Within DFT (PBEsol), neutral hydrogen in an interstitial position (H_i) in rhombohedral manganese zirconium oxide (MnZrO3) in R-3, rhombohedral (40-atom host supercell, chemical potentials taken from the elemental phases) is found to have a ΔEf of 1.90 eV.